compound  space group  theory  result
ZnInPTe  R3m, no. 160  DFT (r2SCAN)  stiffness matrix element C13 31.43 GPa; stiffness matrix element C33 111.4 GPa; stiffness matrix element C44 23.86 GPa; Voigt-Reuss-Hill Poisson ratio ν$_{VRH}$ 0.287; longitudinal wave velocity of the polycrystalline aggregate 4.322 km s⁻¹; polycrystalline shear wave velocity 2.362 km s⁻¹
HfTiSi$_{2}$O$_{8}$  I-4m2, no. 119  DFT-PBEsol  volume 10 Å3/atom